First-principles data

formula	symmetry	case	functional	remark	frequency of the lowest phonon-scattering resonance, sharp or broad, determined from scattering phase shifts [THz]
4H-SiC	-	Mo_Si center, neutral defect at the silicon k site in 4H, 2 unpaired spins	PBEsol (partly with r2SCAN force constants) + T-matrix	not checked against measurements; leaves out scattering by the defect's spin or reorientation; from a small supercell, whose images affect the defect strongly	3.2
argutite (GeO2)	-	Al_Ge center, charge state -1	r2SCAN + T-matrix	not checked against measurements; the defect's scattering is probably a little low; a charged defect's resonance can depend on the cell's size	6.5
zinc-blende AlAs	F-43m	W on Al's site, charge +1, 2 unpaired electrons	r2SCAN + T-matrix	not checked against measurements; the defect's scattering is probably a little low; a charged defect's resonance can depend on the cell's size; leaves out scattering by the defect's spin or reorientation	2.1
InN	-	indium vacancies, charge state -3	HSE06 (partly with r2SCAN force constants) + T-matrix	not checked against measurements; the defect's scattering is probably a little low; a charged defect's resonance can depend on the cell's size; a lower structure may have been missed; this charge state may not be the stable one	2.5
MgO	-	Ni_Mg center, charge state +2	r2SCAN + T-matrix	not checked against measurements; the defect's scattering is probably a little low; a charged defect's resonance can depend on the cell's size	11
diamond cubic Si	Fd-3m	interstitial Cu, charge +1	HSE06 (partly with r2SCAN force constants) + T-matrix	not checked against measurements	2.1
ZnInGaO4	R3m, no. 160	oxygen vacancies, ordered model, O site with 3 Ga and 1 Zn neighbors, q = 0	r2SCAN + T-matrix	not checked against measurements; the real, disordered material conducts heat much less well; a lower structure may have been missed; this charge state may not be the stable one	3.6
bixbyite In2O3	Ia-3, no. 206	Si_O center, charge state +4, Si relaxed off-center, resembling an interstitial–vacancy pair	HSE06 (partly with r2SCAN force constants) + T-matrix	not checked against measurements; the defect's scattering is probably a little low; a charged defect's resonance can depend on the cell's size	1.5
GaAs	-	C_i center, neutral defect with 2 unpaired electrons	HSE06 (partly with r2SCAN force constants) + T-matrix	not checked against measurements; leaves out scattering by the defect's spin or reorientation; from a small supercell, whose images affect the defect strongly; rough, as an atom is too loosely held to be harmonic	0.70
InP	-	Nb_In center, charge state +2	PBEsol (partly with r2SCAN force constants) + T-matrix	not checked against measurements; the defect's scattering is probably a little low; a charged defect's resonance can depend on the cell's size; from a small supercell, whose images affect the defect strongly	2.2
InAs	-	arsenic vacancies, charge state +3	HSE06 (partly with r2SCAN force constants) + T-matrix	not checked against measurements; the defect's scattering is probably a little low; a charged defect's resonance can depend on the cell's size; a lower structure may have been missed; this charge state may not be the stable one	1.6
zinc-blende AlP	F-43m	La on Al's site, neutral	HSE06 (partly with r2SCAN force constants) + T-matrix	not checked against measurements; from a small supercell, whose images affect the defect strongly	1.3
rutile SnO2	P42/mnm	Zr on Sn's site, neutral	PBEsol (partly with r2SCAN force constants) + T-matrix	not checked against measurements	2.5
AlN	-	Fe_i center, charge state +2	HSE06 (partly with r2SCAN force constants) + T-matrix	not checked against measurements; the defect's scattering is probably a little low; a charged defect's resonance can depend on the cell's size	7.0
diamond (C)	-	Rh_C center, charge state +1	r2SCAN + T-matrix	not checked against measurements	6.2
wurtzite BeO	-	B_Be center, q = -1, B displaced from the lattice site after relaxation	r2SCAN + T-matrix	not checked against measurements; the defect's scattering is probably a little low; a charged defect's resonance can depend on the cell's size	5.0
beta-Ga2O3	C2/m, no. 12	As_i center, charge state +5	HSE06 (partly with r2SCAN force constants) + T-matrix	not checked against measurements; the defect's scattering is probably a little low; a charged defect's resonance can depend on the cell's size	2.2
zinc-blende GeSi	-	Co_Si center, ordered approximant, zero net defect charge, unpaired electrons: 1	PBEsol (partly with r2SCAN force constants) + T-matrix	not checked against measurements; leaves out scattering by the defect's spin or reorientation; rough, as its electronic state depends on the k-points; the real, disordered material conducts heat much less well	1.7
β-Si3N4	-	La_Si center, charge state -1, La relaxed off-center, resembling an interstitial–vacancy pair	r2SCAN + T-matrix	not checked against measurements; the defect's scattering is probably a little low; a charged defect's resonance can depend on the cell's size; this method makes the pure crystal's conductivity far too high	2.3
BN	F-43m	Mg on B's site, charge +1, 2 unpaired electrons	HSE06 (partly with r2SCAN force constants) + T-matrix	not checked against measurements; the defect's scattering is probably a little low; a charged defect's resonance can depend on the cell's size; leaves out scattering by the defect's spin or reorientation; rough, as its spin state depends on the k-points	8.3
c-BAs	-	Fe_i center, +1 charge state with 3 unpaired e⁻	PBEsol (partly with r2SCAN force constants) + T-matrix	not checked against measurements; leaves out scattering by the defect's spin or reorientation; rough, as its electronic state depends on the k-points; sensitive to a small gap between the defect's levels	3.8
GaN	-	F_N center, neutral, F relaxed off-center, resembling a vacancy-interstitial pair	PBEsol (partly with r2SCAN force constants) + T-matrix	not checked against measurements	2.1
α-Al2O3	R-3c, no. 167	Be_Al center, q = +3, Be displaced from the lattice site after relaxation	HSE06 (partly with r2SCAN force constants) + T-matrix	not checked against measurements; the defect's scattering is probably a little low; a charged defect's resonance can depend on the cell's size	4.8
GaP	-	C_i center, charge state +1, 1 unpaired electron	PBEsol (partly with r2SCAN force constants) + T-matrix	not checked against measurements; the defect's scattering is probably a little low; a charged defect's resonance can depend on the cell's size; leaves out scattering by the defect's spin or reorientation; from a small supercell, whose images affect the defect strongly	2.1